First-principles data

isolated Mo adatom on Cu(100) whose top layer contains Al at a fraction of 1/4 by transition-state theory on PBEsol with r²SCAN+rVV10's prefactor (remark: not checked against measurements; the added element's arrangement is assumed; the prefactor is assumed, and may be tenfold off) → rate per path of exchange with a surface atom (25 °C) 1.1e+06 s⁻¹, rate per path of exchange with a surface atom (100 °C) 2.1e+07 s⁻¹, rate per path of exchange with a surface atom (250 °C) 6.1e+08 s⁻¹, rate per path of exchange with a surface atom (400 °C) 4e+09 s⁻¹
a single Mo adatom on Al(111) with Pd in a quarter of its top layer by transition-state theory on r²SCAN+rVV10 (remark: not checked against measurements; the adatom is partly embedded, or the surface buckles under it; functionals disagree on its spin; the added element's arrangement is assumed; the prefactor is assumed, and may be tenfold off; only a scale, as the barrier is under 3 kT) → rate per path of exchange with a surface atom (25 °C) 1e+12 s⁻¹, rate per path of exchange with a surface atom (100 °C) 1.4e+12 s⁻¹, rate per path of exchange with a surface atom (250 °C) 2e+12 s⁻¹, rate per path of exchange with a surface atom (400 °C) 2.5e+12 s⁻¹